freestanding (110)-oriented nonpolar Pbcn Hf₀.₅Zr₀.₅O₂ thin film with a thickness of 6 cation layers, bare slab with cations ordered in alternating Hf and Zr planes, Miller indices for a 5.0 × 5.7 × 5.2 Å cell
functional: r2SCAN+rVV10
remark: not checked against measurements
mean bond length in cation layer 1 (counted from the surface, mean of both faces): 2.063 Å
mean bond length in cation layer 2 (counted from the surface, mean of both faces): 2.087 Å
mean bond length in cation layer 3 (counted from the surface, mean of both faces): 2.089 Å

unsupported 8-cation-layer ZrO₂ (110) slab cleaved from the monoclinic P21/c phase, bare 1×2 slab
functional: r2SCAN+rVV10
remark: not checked against measurements
mean bond length in cation layer 1 (counted from the surface, mean of both faces): 2.079 Å
mean bond length in cation layer 2 (counted from the surface, mean of both faces): 2.137 Å
mean bond length in cation layer 3 (counted from the surface, mean of both faces): 2.134 Å
mean bond length in cation layer 4 (counted from the surface, mean of both faces): 2.139 Å